Calculated properties

GeB4Se4 (I-4), (341) surface | r²SCAN+rVV10 (remark: may be polar) | surface formation energy 0.97 J m-2